Computed values

HSE06 on r²SCAN geometries predicts that an O atom (bonded to 1 Ga and 2 Zn; 3.00 Å from the defect) at an O vacancy holding two H (charge 0; as two H on metals; the missing O was bonded to 2 Ga and 1 Zn; nearest metals Ga at 1.8 Å, Zn at 2.0 Å, Zn at 3.0 Å, Zn at 3.1 Å and Ga at 3.2 Å) in amorphous gallium-zinc oxide (1:1 Ga:Zn) (remark: such values missed their lab check; a learned potential made the glass; includes a lasting rearrangement of the glass) has a ¹⁷O quadrupole coupling constant (C_Q) of 5.66 MHz.
HSE06 on r²SCAN geometries gives an O atom (bonded to 2 In and 1 Ga; 2.56 Å from the defect) at interstitial H (charge -1; as H on metal; nearest metals Ga at 1.6 Å, Zn at 1.8 Å, Ga at 2.9 Å, Ga at 3.2 Å and In at 3.4 Å) in amorphous phase of In-Ga-Zn-O with 3:2:1 cation stoichiometry (remark: such values missed their lab check; a learned potential made the glass; usually not the lowest form at this charge) a ¹⁷O quadrupole coupling constant (C_Q) of 5.60 MHz.
r2SCAN predicts that an O atom (bonded to 1 In and 2 Ga at 1.85 to 2.10 Å) in amorphous phase of In-Ga-Zn-O with 2:3:1 cation stoichiometry (no defects, quench #7) (remark: such values missed their lab check; a learned potential made the glass) has a ¹⁷O quadrupole coupling constant (C_Q) of 4.58 MHz and an electric field gradient asymmetry parameter of 0.67.
HSE06 on r²SCAN geometries gives an O atom (bonded to 2 Ga and 2 Zn at 1.90 to 2.09 Å) in amorphous gallium-zinc oxide (1:2 Ga:Zn) (no defects, quench #4) (remark: such values missed their lab check; a learned potential made the glass) a ¹⁷O quadrupole coupling constant (C_Q) of 2.61 MHz.